According to LAK on r²SCAN geometries, a Ga atom (bonded to 5 O; to 4 O without the defect; 3.76 Å from the defect) at an O vacancy with two H 4.0 and 5.8 Å away (charge +2; as one H on metal and a hydroxyl; the missing O was bonded to 3 Ga; the metals nearest to the vacant site are Ga at 2.1 Å, Ga at 2.2 Å, Ga at 2.6 Å, Ga at 2.8 Å and Ga at 3.0 Å) in indium gallium oxide (amorphous, 1 In per 5 Ga) (remark: such values missed their lab check; a learned potential made the glass; includes a lasting rearrangement of the glass) has a gallium-71 quadrupolar coupling C_Q of 16.2 MHz.